Task: estimate the r²SCAN result for MgZnSe2 [P3m1].
Answer: elastic stiffness constant C13 35.95 GPa, elastic stiffness constant C33 101.0 GPa, elastic stiffness constant C44 17.73 GPa, ν_VRH 0.330, longitudinal sound speed in the polycrystalline material 4.496 km/s and vt (polycrystal) 2.264 km/s